Simulation summary

r2SCAN on r2SCAN+rVV10 geometries predicts that a free-standing (112) film of 3 cation layers cut from anatase (I41/amd) TiO2 (bare) (remark: not checked against measurements; these methods wrongly put other TiO2 phases below rutile) has an energy relative to the bulk rutile (P42/mnm) phase of 538.3 meV per cation and an energy of the crystal that it was cut from relative to the bulk rutile (P42/mnm) phase of -42.5 meV per cation.